Simulation summary

Formula & Case & Method & Remark & Final-state energy relative to the isolated neutral dangling bond and gas-phase HCl [eV] \\
\hline
near-interface trivalent silicon (two Si back bonds, one O back bond), SiO$_{2}$ on Si(001) & 1.2 Å into the Si from interface 1, total charge 0, reaction: Si• + HCl → Si-Cl + H & r²SCAN & one path at one site in one model; the released atom ends up bonded, not free; an end point may not be fully relaxed; the path dips below its end; not checked against measurements & -0.64 \\